Q: What does HSE06-D3(BJ)//r²SCAN+rVV10 with a ωB97M-V cluster correction give for the reaction N-H* + PO(OMe)3 → N-PO(OMe)2* + MeOH (first ligand exchange) on β-Si3N4(0001) with 6.0 NH2 and 6.0 NH per nm² (1.50 nm² cell) (remark: r2SCAN+rVV10 missed its lab check on barriers)?
A: The activation energy from the adsorbed state is 1.82 eV, the E(TS) − E(separated reactants) is 1.13 eV, the E_a,rev (from adsorbed products) is 1.86 eV and the overall barrier height including desorption, max(E_j − E_i) over all states i and later states j is 1.82 eV.

Q: What does CCSD(T)//ωB97X-D3(BJ) give for gaseous CoBr(CO)3 (name: bromotricarbonylcobalt) (remark: not checked against measurements; spin-contaminated)?
A: The first VDE of the corresponding monoanion is 2.65 eV.

Task: estimate the PBEsol on HSE06 geometries result for a nitrogen monovacancy complexed with yttrium incorporated on the aluminum sublattice (V_N–Y_Al) in AlN (charge +2, spin 1/2, about Cs symmetry, nucleus: Al with 4 N at 1.88 to 1.94 Å, 2.95 Å from the atom with the most spin, mean of 2 alike) (remark: rough, as it's sensitive to the k-mesh; the isotropic part lacks core polarization).
Answer: ²⁷Al Fermi contact coupling A_iso 14.0 MHz and ²⁷Al anisotropic hyperfine constant b (A∥ = a + 2b) 0.62 MHz

Task: estimate the HSE06 result for (V_O + H) near the interface of polar-oriented GaN with overlying SiO2 (1.2 Å inside the a-SiO2 layer, measured from interface 1 with the Ga-face (0001) of GaN) (remark: one site in one model; includes a wider rearrangement of the stack; this method missed its lab check).
Answer: trap energy E_T − E_V for the +1/-1 transition, with respect to the GaN valence band 2.89 eV

Q: What does rev-vdW-DF2 give for the band of the torsion of OH bonded to Si (one mode per cell) at the reacting site before the step O-HfI3* + NH3 → O-HfI2(NH2)* + HI (earlier: HfI4 binds at O-H and loses I as HI) on (101) surface of α-cristobalite SiO2 with 4.9 Q³ silanols/nm² (in-plane cell area of 1.6 nm²) (remark: not checked against measurements)?
A: The per-cell infrared absorption intensity for light polarized normal to the surface is 0.0 km/mol.

Q: What does optB86b-vdW give for a bilayer of GaSe-type GaInSe2 (Se-In-Ga-Se from the bottom) on GaSe-type GaInSe2 (Se-Ga-In-Se from the bottom) sliding from AbbA BaaB to AbbA CbbC stacking (stacking order: bottom → top, anions: uppercase) (remark: not checked against measurements; sensitive to the choice of valence shells)?
A: The interlayer binding energy (in AbbA CbbC stacking) is 18.92 meV/Å², the sliding barrier out of AbbA CbbC stacking is 15.93 meV per unit cell, the sliding barrier per area (out of AbbA CbbC stacking) is 1.214 meV/Å², the sliding barrier out of AbbA BaaB stacking is 15.07 meV per unit cell and the peak interlayer shear stress (out of AbbA CbbC stacking) is 279 MPa.

Q: What does GGA-PBEsol give for Fe at the coincidence interface of Ru(0001) with β-Si3N4(0001) (1 solute per 1.58 nm², 25:3 surface unit cell match, twist angle 30°, Si3N4 strain 2.6% and 2.6%) (remark: not checked against measurements; an idealized interface, with no sites tried inside the Si3N4)?
A: The E_seg,min (from a bulk Ru substitutional site, negative if bound) is -0.36 eV.

Task: estimate the LAK on r²SCAN geometries result for an O atom (bonded to 2 Ga and 1 Zn; 3.83 Å from the defect) at interstitial H (charge +1; as a hydroxyl; nearest metals Ga at 2.5 Å, Ga at 2.6 Å, Ga at 3.1 Å, Ga at 3.4 Å and Ga at 3.5 Å) in gallium zinc oxide (amorphous, 5 Ga per 1 Zn) (remark: such values missed their lab check; a learned potential made the glass).
Answer: ¹⁷O QCC (C_Q) 4.88 MHz

Task: estimate the RPBE//rev-vdW-DF2 result for the reaction Si3H8* → SiH3SiH2* + SiH3* on Si-terminated IrSi(011) (axes b < a < c) precovered with 4.4 PF3 per nm² (in-plane cell area 1.57 nm²) (remark: it binds differently on the clean surface; the clean surface's value is doubtful; further bonds break past the saddle).
Answer: transition-state destabilization relative to the clean surface, both energies referenced to the gas (positive = less stable) 2.59 eV

Task: estimate the r²SCAN on r²SCAN+rVV10 geometries result for a surface O atom (bonded to H and Zn, and to Ga of the adsorbate; accepting an H bond from O; 0.1 Å above the adsorbate-free surface's top heavy atom) beside the adsorbed product of the step O-H* + GaMe3 → O-GaMe2* + CH4 on hydroxylated wurtzite ZnO(10-10) with 3.0 terminal OH, 3.0 bridging OH and 3.0 H2O per nm² (adsorbed at a surface density of 0.75 × 10¹⁴ per cm²) (remark: the product may have lower forms).
Answer: ground-state QTAIM charge of O -1.28 e and Bader charge of O with the core hole (hole charge included) -0.99 e

Q: What does LAK on r²SCAN geometries give for an O atom (bonded to 1 In and 2 Ga; 3.66 Å from the defect) at an O vacancy holding one H (charge -1; as H on metal; the missing O was bonded to 2 In and 1 Zn; nearest metals In at 1.5 Å, In at 1.8 Å, Zn at 2.1 Å, Ga at 3.3 Å and Zn at 3.5 Å) in low-density amorphous InGaZnO4 (5.24 g/cm³) (remark: such values missed their lab check; a learned potential made the glass; it may ionize in a larger cell; metals trap two of the electrons, and in HSE06 such forms are almost never as stable as charge +1)?
A: The ¹⁷O QCC (C_Q) is 3.32 MHz.

Task: estimate the ωB97X-D3(BJ) result for the protonolysis reaction SiHCl3(g) + PH3(g) → PH2SiCl3(g) + H2(g).
Answer: reacting Si-H bond length in reactant 1 1.47 angstrom, Si-H Mayer BO (reacting bond, reactant 1) 0.94, q_Hirshfeld(Si) in the first reactant 0.35 e, d(H–P) of the reacting bond in the second reactant 1.42 angstrom and MBO of the reacting H–P bond in reactant 2 0.98